MACE-MPA-0 (machine-learned potential) gives AlGaIn2Sb4 [R3m] an E_f of -0.12 eV per atom.
MACE-MPA-0 (machine-learned potential) predicts that high-temperature barium metasilicate has an E_f of -3.13 eV per atom. Measurements on it find a formation enthalpy of -1618 kJ/mol (298 K).
revPBE predicts that Mg2BiSbN4 [I-4m2] has an E_f of 0.12 eV per atom.
PBE predicts that LiPSiZr [P4/nmm] (remark: doubtful: it includes the strain energy of another functional's geometry) has an E_f of -0.87 eV per atom.
rev-vdW-DF2 gives 3R-TaS2 [R3m] an E_f of -1.20 eV per atom. In the lab, TaS2 (phase not stated) shows a formation enthalpy of -354 kJ/mol, or -1.223 eV/atom (298.15 K).
rev-vdW-DF2 predicts that a 2D sheet of PbSe3Sn [R3m] (1-layer slab) has an E_f of -0.30 eV per atom.
AM05 predicts that InGa2Al2Sb5 [Cm] (remark: doubtful: it includes the strain energy of another functional's geometry) has an E_f of -0.10 eV per atom.
LDA predicts that C3Ge3Si8Sn2 [P3m1] (remark: doubtful: it includes the strain energy of another functional's geometry) has an E_f of 0.52 eV per atom.
PBEsol predicts that anti-NiAs-type niobium nitride (remark: doubtful: it includes the strain energy of another functional's geometry) has an E_f of -1.40 eV per atom. In experiments on NbN (phase not stated), the formation enthalpy is -246.7 kJ/mol (298 K).
optB86b-vdW predicts that Ru2Si [Pnma] (remark: doubtful: it includes the strain energy of another functional's geometry) has an E_f of -0.35 eV per atom.
PBEsol gives Hf2O8TiV [P-1] (remark: doubtful) an E_f of -3.08 eV per atom.
PBEsol gives ottemannite tin sesquisulfide [Pnma] an E_f of -0.47 eV per atom. As measured, it has a formation enthalpy of -263.59 kJ/mol (298 K).